Task: estimate the r2SCAN result for Ti2FeNi [Fm-3m].
Answer: V/N 13.3 Å³/atom

Task: estimate the r²SCAN+rVV10 result for CsAu [Pm-3m].
Answer: magnetization M 0.00 μB per atom

Task: estimate the r²SCAN+U result for Co(ClO2)(ClO4)Cl [P-1].
Answer: V/N 16.4 Å³/atom

Task: estimate the r²SCAN+rVV10 result for Tl3BiSe4 [I-43m].
Answer: mass per unit volume 8.30 g/cc, formation energy with respect to competing phases 167 meV atom⁻¹, cohesive energy 2.82 eV atom⁻¹ and Fermi-level density of states 0.63 per eV per atom

Task: estimate the r²SCAN+U result for Ti2ClF5 [Cm].
Answer: mass per unit volume 2.74 g/cc and formation energy with respect to competing phases 32 meV atom⁻¹

Task: estimate the r2SCAN result for PuNi4Cd [F-43m].
Answer: mass per unit volume 11.45 g/cc, formation energy with respect to competing phases -11 meV atom⁻¹, cohesive energy 4.04 eV atom⁻¹ and Fermi-level density of states 0.89 per eV per atom

Task: estimate the HSEsol result for Na2TiN2 [I-42d].
Answer: V/N 13.1 Å³/atom

Task: estimate the HSE06 result for ilmenite-type LiAsO3.
Answer: computed direct gap E_g^dir 6.22 eV, mass per unit volume 4.53 g/cc and formation energy with respect to competing phases -23 meV atom⁻¹
In the lab, LiAsO3 (C2/c) shows a density of 3.66 g/cm³ (single crystal, pycnometry).

Q: What does r²SCAN+rVV10 give for Cu(IO3)2 [P2_1/m] (remark: the magnetic order is undecided)?
A: The magnetization M is 0.11 μB per atom.

Task: estimate the r2SCAN result for ordered Sn0.5Ge2.5As2 [C2/m].
Answer: V/N 28.3 Å³/atom

Task: estimate the r2SCAN result for Gd3Pt4Si4 [Immm].
Answer: ΔH_f -1.18 eV atom⁻¹

Task: estimate the DD-r²SCANH with spin-orbit coupling result for H-LaBO3 [P2_1/m].
Answer: DD-r2SCANH minimum direct gap minus fundamental gap 0.29 eV